{"compound": "Rh4CuCoO8", "space_group": "F-43m", "system": "uniaxial strain ε = -1.5% along [001]", "method": "PBEsol", "density [g/cm³]": 7.317, "mean distance to the nearest neighbour [Å]": 1.981, "shortest distance from Co to its first shell of neighbours [Å]": 1.938, "longest distance from Co to its first shell of neighbours [Å]": 1.938, "mean transverse strain [%]": 0.610}
{"compound": "PrOI", "space_group": "P4/nmm", "method": "PBE", "density [g/cm³]": 5.641, "mean distance to the nearest neighbour [Å]": 2.715, "lattice constant a [Å]": 4.059, "lattice constant c [Å]": 10.14, "mean distance from the I site to its 18 nearest neighbours [Å]": 4.119, "expt.": "a = 4.085, c = 9.162 Å (PbFCl type)"}